{"compound": "Cu", "space_group": "Fm-3m", "system": "Ta-Cl pair (Ta on Cu's site and Cl on Cu's site), 108-site supercell, 4.58 Å apart, on lattice sites 4.37 Å apart, sharing 2 host neighbours", "method": "DFT (r2SCAN)", "remark": "this method missed its lab check on indium's pairs in Cu and Ag; the interaction reaches far, so further shells and periodic images may matter", "binding energy Eb (positive values indicate an attractive interaction) [eV]": 0.079}